PBE0-D3(BJ)/SMD//B3LYP-D4 gives the splitting of the silicon model compound Si(OH)3-SiH2F at the Si-Si bond by the HF2⁻ anion in water (3 extra explicit H2O, [etchant] = 1 M, associative pathway) (remark: this method missed its lab check) a ΔGRC relative to isolated reactants (T = 25 °C) of 6.3 kJ/mol, a Gibbs free energy change at 25 °C from the separated reactants to transition state 1 (Si-F bond-forming step) of 45.6 kJ/mol, a G(first intermediate, adduct) − G(separated reactants) at 25 °C of 22.9 kJ/mol, a free energy of the second transition state (Si–Si bond breaking) with respect to the isolated reactants at 25 °C of 61.9 kJ/mol, a Gibbs energy of the 2nd intermediate with respect to the infinitely separated reactants at 25 °C (bond ruptured, new group attached to the centre) of 31.1 kJ/mol and a relative Gibbs energy of the third transition state (hydrogen transfer, 25 °C, separated reactants = 0) of 30.2 kJ/mol.
ωB97M-V/C-PCM//B3LYP-D4 gives the cleavage of the Si–O bond by aqueous OH⁻ in the SiF3-OSiH3 cluster model of SiO2 (with 1 more explicit water and 1 M etchant, adduct-forming associative path) (remark: this method missed its lab check; with so few waters the separated reactants lie too high, so the etchant seems too reactive) a ΔGRC relative to isolated reactants (T = 25 °C) of 29.9 kJ/mol, a ΔG of the adduct intermediate with respect to the separate reactants at 25 °C of -126.7 kJ/mol, a Gibbs free energy ΔG at 25 °C of the second transition state, in which the Si–O bond breaks and H is transferred, referenced to infinitely separated reactants of -42.0 kJ/mol and a Gibbs energy ΔG of the post-reactive complex relative to the reactants at infinite separation (25 °C) of -116.9 kJ/mol.
ωB97M-V/SMD//B3LYP-D4 predicts that the aqueous cleavage of the Ge-O bond of Ge(OH)-OGeOH (a cluster model of GeO) by HF2⁻ (3 further explicit waters, etchant at 1 mol/L, associative path) (remark: this method missed its lab check) has a ΔGRC relative to isolated reactants (T = 25 °C) of 29.2 kJ/mol, a G(first intermediate, adduct) − G(separated reactants) at 25 °C of -15.6 kJ/mol, a TS2 free energy referenced to the free reactants (H-transfer step, T = 25 °C) of -5.5 kJ/mol, a Gibbs energy ΔG of the 2nd intermediate (addition complex) relative to the infinitely separated reactants at 25 °C of -21.2 kJ/mol, a Gibbs energy of the third transition state relative to the separated reactants (2 Ge-O bonds form and Ge-O breaks, 25 °C) of 31.2 kJ/mol and a Gibbs energy ΔG of the post-reactive complex relative to the reactants at infinite separation (25 °C) of -45.4 kJ/mol.
LC-ωPBE-D3(BJ)/SMD//B3LYP-D4 predicts that Si–Si bond cleavage in SiH2F-SiH3 (a cluster model of silicon) via acid hydrolysis with aqueous H3O⁺ (3 extra explicit H2O, [etchant] = 1 M, associative pathway) (remark: this method missed its lab check; probably too high, as the hydronium must stay beside the bond) has a ΔGRC relative to isolated reactants (T = 25 °C) of 34.1 kJ/mol, a ΔG of the adduct intermediate with respect to the separate reactants at 25 °C of 51.4 kJ/mol, a Gibbs free energy of TS2 (Si–Si cleavage with 2 H transfers) relative to the separated reactants at 25 °C of 164.0 kJ/mol and a Gibbs energy ΔG of the post-reactive complex relative to the reactants at infinite separation (25 °C) of -51.6 kJ/mol.
PBE0-D3(BJ)/SMD//B3LYP-D4 predicts that the H3O⁺-assisted cleavage of the Si–N bond of Si(NH2)(OH)2-NH2 (a Si3N4 model cluster) by H3PO4 in water (3 additional explicit water molecules, 1 M preassociated etchant, associative pathway) (remark: this method missed its lab check) has a ΔGRC relative to isolated reactants (T = 25 °C) of -26.5 kJ/mol, a Gibbs free energy change at 25 °C from the separated reactants to transition state 1 (Si-O bond-forming step) of -18.0 kJ/mol, a ΔG of the adduct intermediate with respect to the separate reactants at 25 °C of -85.6 kJ/mol, a Gibbs free energy ΔG at 25 °C of the second transition state, in which the Si–N bond breaks and H is transferred, referenced to infinitely separated reactants of -51.3 kJ/mol and a Gibbs energy ΔG of the post-reactive complex relative to the reactants at infinite separation (25 °C) of -131.1 kJ/mol.
r2SCAN-D4/SMD//B3LYP-D4 gives the aqueous cleavage of the Si-C bond of SiF3-CH2CH2SiH3 (a cluster model of SiC or SiCO) by HF2⁻ (3 further explicit waters, etchant at 1 mol/L, associative path) (remark: this method missed its lab check) a ΔGRC relative to isolated reactants (T = 25 °C) of 29.3 kJ/mol, a Gibbs free energy change at 25 °C from the separated reactants to transition state 1 (Si-F bond-forming step) of 30.7 kJ/mol, a G(first intermediate, adduct) − G(separated reactants) at 25 °C of -0.9 kJ/mol, a ΔG_TS2 (Si-F bond forming + H transfer, T = 25 °C, relative to the free reactants) of 27.0 kJ/mol, a Gibbs energy ΔG of the 2nd intermediate (addition complex) relative to the infinitely separated reactants at 25 °C of 19.5 kJ/mol and a Gibbs free energy of TS3 relative to separated reactants, Si-C cleavage with H transfer, at 25 °C of 90.0 kJ/mol.
ωB97M-V/SMD//B3LYP-D4 gives the reaction of Si(NH2)3-N(SiH3)2 (cluster model of silicon nitride) with H2O2 in water that cleaves the Si-N bond of the cluster while leaving the O-O bond of H2O2 intact (3 extra explicit H2O, [etchant] = 1 M, associative pathway) (remark: this method missed its lab check) a ΔGRC relative to isolated reactants (T = 25 °C) of 16.3 kJ/mol, a Gibbs free energy change at 25 °C from the separated reactants to transition state 1 (Si-O bond-forming step) of 54.4 kJ/mol, a G(first intermediate, adduct) − G(separated reactants) at 25 °C of -3.2 kJ/mol, a TS2 free energy referenced to the free reactants (H-transfer step, T = 25 °C) of 21.6 kJ/mol, a Gibbs energy ΔG of the 2nd intermediate (addition complex) relative to the infinitely separated reactants at 25 °C of 5.4 kJ/mol and a G_rel of TS3 (Si–O formation + H transfer, 25 °C, zero at isolated reactants) of 44.1 kJ/mol.
ωB97M-V/C-PCM//B3LYP-D4 gives the aqueous-phase reaction of HF plus H3O⁺ with the titanium silicate model cluster TiF3–OSi(OH)3 that breaks the Ti–O bond (with 3 extra waters treated explicitly, 1 mol L⁻¹ preassembled etchant, metal first coordinates the incoming group) (remark: this method missed its lab check; includes the metal's uptake of water; the metal may hold too few waters; forms with a further bridge, which can be much lower, were left out) a ΔGRC relative to isolated reactants (T = 25 °C) of -24.1 kJ/mol, a free energy of TS1 (Ti–F formation with H transfer) relative to the isolated reactants at 25 °C of 7.4 kJ/mol, a Gibbs free energy of the first intermediate (bond intact, new non-water ligand on the metal) relative to the separated reactants at 25 °C of -32.2 kJ/mol, a TS2 free energy referenced to the free reactants (H-transfer step, T = 25 °C) of -26.1 kJ/mol, a free energy of intermediate 2, with the bond unbroken and a new non-aqua ligand on the metal centre, relative to the isolated reactants at 25 °C of -40.2 kJ/mol and a ΔG(separated reactants → Ti-O cleavage TS3) at 25 °C of -1.7 kJ/mol.
ωB97M-V/SMD//B3LYP-D4 gives the aqueous cleavage of the Si-O bond of Si(OSiH3)(OH)2-OSiH3 (a cluster model of SiO2) by H3PO4 (6 further explicit waters, etchant at 1 mol/L, associative path) (remark: this method missed its lab check) a ΔGRC relative to isolated reactants (T = 25 °C) of 22.0 kJ/mol, a Gibbs free energy change at 25 °C from the separated reactants to transition state 1 (Si-O bond-forming step) of 67.3 kJ/mol, a G(first intermediate, adduct) − G(separated reactants) at 25 °C of 57.0 kJ/mol, a TS2 free energy referenced to the free reactants (H-transfer step, T = 25 °C) of 67.0 kJ/mol, a Gibbs energy ΔG of the 2nd intermediate (addition complex) relative to the infinitely separated reactants at 25 °C of 62.5 kJ/mol and a ΔG(separated reactants → Si-O cleavage TS3) at 25 °C of 71.6 kJ/mol.
PBE0-D3(BJ)/SMD//B3LYP-D4 predicts that the aqueous cleavage of the Al-O bond of Al(OH)2(H2O)-OSi(OH)3 (a cluster model of a silicate of Al) by two HF (with 3 extra waters treated explicitly, 1 mol L⁻¹ preassembled etchant, metal first coordinates the incoming group) (remark: this method missed its lab check; includes the metal's uptake of water; the metal may hold too few waters; forms with a further bridge, which can be much lower, were left out) has a ΔGRC relative to isolated reactants (T = 25 °C) of -30.3 kJ/mol.
ωB97M-V/C-PCM//B3LYP-D4 gives aqueous etching of the B–O linkage of the cluster B(OH)F-OSi(OH)3, modelling borosilicate glass, by HF2⁻ and NH4⁺ (3 additional explicit water molecules, 1 M preassociated etchant, associative pathway) (remark: this method missed its lab check) a ΔGRC relative to isolated reactants (T = 25 °C) of 5.9 kJ/mol, a Gibbs free energy change at 25 °C from the separated reactants to transition state 1 (B-F bond-forming step) of 20.9 kJ/mol, a G(first intermediate, adduct) − G(separated reactants) at 25 °C of -21.7 kJ/mol, a TS2 free energy referenced to the free reactants (H-transfer step, T = 25 °C) of 20.2 kJ/mol, a Gibbs energy ΔG of the 2nd intermediate (addition complex) relative to the infinitely separated reactants at 25 °C of 11.7 kJ/mol and a Gibbs energy ΔG of the post-reactive complex relative to the reactants at infinite separation (25 °C) of -39.5 kJ/mol.
LC-ωPBE-D3(BJ)/SMD//B3LYP-D4 gives aqueous-phase HF attack cleaving the B–O linkage of a B(OH)2-OSi(OH)3 cluster representing borosilicate glass (no further explicit waters, etchant at 1 mol/L, associative path) (remark: this method missed its lab check) a ΔGRC relative to isolated reactants (T = 25 °C) of 8.7 kJ/mol, a G(first intermediate, adduct) − G(separated reactants) at 25 °C of 70.7 kJ/mol, a TS2 free energy referenced to the free reactants (H-transfer step, T = 25 °C) of 84.8 kJ/mol, a Gibbs energy ΔG of the 2nd intermediate (addition complex) relative to the infinitely separated reactants at 25 °C of 5.4 kJ/mol, a ΔG(isolated reactants → TS3) at 25 °C with B-O bond breaking and H transfer in TS3 of 98.8 kJ/mol and a Gibbs energy ΔG of the post-reactive complex relative to the reactants at infinite separation (25 °C) of -3.0 kJ/mol.
r2SCAN-D4/SMD//B3LYP-D4 gives Si-P bond breaking in the cluster SiF3-PH2, modelling phosphorus-doped silicon, by OH⁻ in aqueous solution (3 extra explicit H2O, [etchant] = 1 M, associative pathway) (remark: this method missed its lab check) a ΔGRC relative to isolated reactants (T = 25 °C) of 27.6 kJ/mol, a G(first intermediate, adduct) − G(separated reactants) at 25 °C of -70.2 kJ/mol, a ΔG of TS2 vs. separated reactants (Si–P cleavage, 25 °C) of -17.6 kJ/mol, a Gibbs energy of the 2nd intermediate with respect to the infinitely separated reactants at 25 °C (bond ruptured, new group attached to the centre) of -39.5 kJ/mol and a Gibbs energy ΔG of the post-reactive complex relative to the reactants at infinite separation (25 °C) of -151.2 kJ/mol.
r2SCAN-D4/SMD//B3LYP-D4 predicts that Si-O bond cleavage in the Si(OH)3-OC(O)CH3 cluster model of deposited SiO2 by H3PO4 in aqueous solution (3 extra explicit H2O, [etchant] = 1 M, associative pathway) (remark: this method missed its lab check) has a ΔGRC relative to isolated reactants (T = 25 °C) of 0.3 kJ/mol, a Gibbs free energy change at 25 °C from the separated reactants to transition state 1 (Si-O bond-forming step) of 29.1 kJ/mol, a ΔG of the adduct intermediate with respect to the separate reactants at 25 °C of 11.3 kJ/mol and a Gibbs energy ΔG of the post-reactive complex relative to the reactants at infinite separation (25 °C) of -23.0 kJ/mol.
r2SCAN-D4/SMD//B3LYP-D4 predicts that the aqueous cleavage of the Si-Ge bond of Si(OH)2-Ge on an edge of a ten-atom cage cut from silicon and capped with H, as on a (100) face, with Si elsewhere (a cluster model of SiGe) by HF (3 extra explicit H2O, [etchant] = 1 M, associative pathway) (remark: this method missed its lab check) has a ΔGRC relative to isolated reactants (T = 25 °C) of 11.4 kJ/mol, a free energy of TS1 (Si–F formation with H transfer) relative to the isolated reactants at 25 °C of 47.5 kJ/mol, a G(first intermediate, adduct) − G(separated reactants) at 25 °C of 34.3 kJ/mol, a Gibbs energy of the 2nd intermediate with respect to the infinitely separated reactants at 25 °C (bond ruptured, new group attached to the centre) of 20.6 kJ/mol, a free energy at 25 °C of the third activated complex (2 hydrogen transfers) with the separated reactants taken as zero of 20.3 kJ/mol and a Gibbs energy ΔG of the post-reactive complex relative to the reactants at infinite separation (25 °C) of -71.5 kJ/mol.
PBE0-D3(BJ)/SMD//B3LYP-D4 predicts that hydrolysis of the In–N bond in the InN cluster model In(OH)F(H2O)-NHIn(OH)2(H2O) by H2O in aqueous solution (hydrolysis pathway, in pure water, 3 extra water molecules treated explicitly) (remark: this method missed its lab check; includes the metal's uptake of water; the metal may hold too few waters; forms with a further bridge, which can be much lower, were left out) has a ΔGRC relative to isolated reactants (T = 25 °C) of -28.9 kJ/mol and a free-energy level of the transition state relative to the separated reactants, In-N bond scission with H transfer, 25 °C of 28.3 kJ/mol.